DFT results

SrLaPt2Si2 in Imm2
functional: r2SCAN
net magnetic moment: 0.00 μB per atom

tetragonal ZnSb₂ in P4₃2₁2, no. 96
functional: r²SCAN with spin-orbit coupling
spin splitting at the valence edge in r2SCAN: 15 meV
Rashba coefficient of the valence edge in r2SCAN: 0.58 eV Å
share of the valence edge's spins on one axis in r2SCAN: 94 %
overall share of the valence edge's spins on one axis in r2SCAN: 93 %
spin splitting at the conduction edge in r2SCAN: 75 meV

rhombohedral NaZn₄P₃ in R3̄m, no. 166
functional: r2SCAN
density: 4.25 g/cm³
energy above competing phases: -12 meV/atom
cohesive energy: 2.53 eV/atom

orthorhombic ErGa in Cmcm, no. 63
functional: r2SCAN
density: 8.59 g/cm³
energy above competing phases: -45 meV/atom
states at Fermi level: 0.54 per eV per atom

monoclinic NiP2 in C2/c
functional: HSE06
computed least direct gap: 1.50 eV
experiment: band gap = 0.5 eV (monoclinic, polycrystal, thermal gap extrapolated to 0 K, resistivity vs temperature)

rhombohedral rhodium sesquisulfide in R3̄, no. 148
functional: r2SCAN
formation energy: -0.55 eV per atom
experiment: Rh2S3 (Pbcn): formation enthalpy = -262.8 kJ/mol (298 K)

orthorhombic NaZr₂NbN₄ in Cmmm, no. 65
functional: HSE06
density: 6.37 g/cm³

hexagonal KNi₃Pb₅ in P6/mmm, no. 191
functional: r2SCAN
formation energy: -0.03 eV per atom

tetragonal LiGe in P4/mmm, no. 123, compare: structure
functional: PBE
band gap in PBE: 0.00 eV

trigonal lead scandium antimonate in P312, no. 149
functional: HSE06
computed band gap: 4.17 eV

orthorhombic lithium metasilicate in Cmc2₁, no. 36
functional: r2SCAN
hole mass in the heaviest direction: 3.72 mₑ
holes' distance to the next band at their edge: 0.00 eV
electrons' least distance to the next band, among the states near their edge: 3.42 eV
holes' least distance to the next band, among the states near their edge: 0.00 eV
distance from the electrons' edge to the other spin's: 0.00 eV
distance from the holes' edge to the other spin's: 0.00 eV

PrBr in P63/mmc
functional: r²SCAN+rVV10
volume: 28.4 Å³ per atom

rhombohedral Ac₂Cu in R3̄m, no. 166
functional: PBE
volume: 35.9 Å³ per atom

orthorhombic potassium cyanate in Ima2, no. 46
functional: r2SCAN
density: 2.11 g/cm³
cohesive energy: 5.11 eV/atom

rhombohedral Y₄SnGe₃O₁₄ in R3̄m, no. 166
functional: r²SCAN, averaged at 300 K
mean hole mass: 1.99 mₑ

cubic Yb₃AlC in Pm3̄m, no. 221
functional: PBEsol
PBEsol gap of the bands other than f, at the valence in the Hubbard-I limit: 0.0 eV